{"formula": "PdAsSe", "sg": "P21/c", "xc": "r²SCAN", "shortest As–Se bond length [Å]": 2.45, "shortest Pd–As bond length [Å]": 2.50}
{"formula": "VCo4Al5", "sg": "P4/mmm", "xc": "r²SCAN", "PDOS(EF) of vanadium 3d orbitals per eV per atom of V": 0.62, "PDOS(EF) of cobalt 3d orbitals per eV per atom of Co": 0.20, "PDOS(EF) of aluminum 3p orbitals per eV per atom of Al": 0.064}
{"formula": "In9Co2K", "sg": "P6/mmm", "xc": "r²SCAN", "modulus of the cobalt nuclear quadrupole coupling e²Qq/h [MHz]": 5.57, "frequency of the uppermost Co NQR line [MHz]": 1.19}
{"formula": "Ga2Cu4LaCa2", "sg": "C2/m", "xc": "r²SCAN", "shortest Cu–Ga bond length [Å]": 2.48, "shortest La–Cu bond length [Å]": 2.96, "shortest Ca–Cu bond length [Å]": 2.97}
{"formula": "TiSc2Rb3Se6", "sg": "C2/m", "xc": "r2SCAN+rVV10", "VBM offset between the two spin channels [eV]": 0.93, "fully spin-polarised energy range at the bottom of the conduction band [eV]": 0.22}
{"formula": "CuYOTe", "sg": "P4/nmm", "xc": "HSE06", "calculated energy band gap [eV]": 2.13}
{"formula": "MgRbHF2", "sg": "P4/mmm", "xc": "r²SCAN", "E_f [eV atom⁻¹]": -2.45}
{"formula": "TiZrMg2", "sg": "P4mm", "xc": "r²SCAN", "net spin moment [μ_B/atom]": 0.03}
{"formula": "Zn7NiCa2", "sg": "P-4m2", "xc": "r²SCAN", "imaginary part of the interband dielectric function at 3 eV": 4.9, "imaginary part of the interband dielectric function at 5 eV": 4.8}
{"formula": "RuCoBi2O8", "sg": "Cmmm", "xc": "r2SCAN+U", "average volume per atom [A^3/atom]": 12.3}
{"formula": "Fe4KCsS6", "sg": "Amm2", "xc": "r²SCAN", "calculated energy band gap [eV]": 1.39}
{"formula": "HfZr3Sb4", "sg": "R3", "xc": "r²SCAN", "ratio of absorption cross-section to particle volume for a small sphere suspended in water at wavelengths of 400 to 700 nm [μm²/μm³]": 12, "ratio of absorption cross-section to particle volume for a small sphere suspended in water at wavelengths of 700 to 1350 nm [μm²/μm³]": 5.3}